Simulation summary

Crystal & Symmetry & Case & Theory & Remark & Result \\
\hline
orthorhombic lithium gold telluride LiAuTe & Fddd & - & GGA-PBE & - & calculated lowest direct bandgap 1.660 eV \\
delta-MoN & P6₃mc & +2% biaxial (0001) strain at constant perpendicular cell length & BLYP & doubtful: the average over energy may be far from the value at the Fermi level itself, and can even change the other way & mean density of states in a window of roughly ±0.4 eV centred on EF 0.404 states/eV per atom \\
HfSi5N8 & I-4 & - & GGA-PBEsol & doubtful & harmonic mean of the directional hole effective masses 1.957 m_e \\
trigonal Sn₂ZrSe₃Te₃ & P3m1 & - & r²SCAN+rVV10 & - & calculated band gap 0.00 eV \\
LiRu2CuO6 & R32 & - & GGA-PBE & - & mean density of states in a window of roughly ±0.2 eV centred on EF 0.729 states/eV per atom \\
Li2AgSb & Cmcm & - & MACE-MPA-0 (machine-learned potential) & - & ΔEf -0.40 eV atom⁻¹ \\
trigonal gallium aluminum phosphide Ga₅AlP₆ & P3m1 & [0001]–[11̄00] shear strain: +6.75% & GW (G0W0@PBE) & - & calculated band gap 1.60 eV \\
monoclinic HfGeO₄ & C2/m & - & SevenNet-0+D3(BJ) (machine-learned potential) & - & ΔEf -2.62 eV atom⁻¹ \\
monoclinic indium aluminum sulfide InAlS₃ & C2/m & - & MACE-MPA-0 (machine-learned potential) & - & G_Hill 24.05 GPa; Hill Young's modulus EH 63.74 GPa \\
monoclinic tin platinum selenide Sn₃PtSe₈ & C2/m & - & PBE+D3(BJ) & - & cell volume per atom 24.1 Å³/atom \\
monoclinic mercury zinc sulfide HgZnS₂ & Cm & +0.8% isotropic strain within the (001) plane & r²SCAN & - & average electron effective mass 0.11 m_e \\
orthorhombic GePbCSn & Pmm2 & - & GGA-PBE & - & cell volume per atom 24.2 Å³/atom \\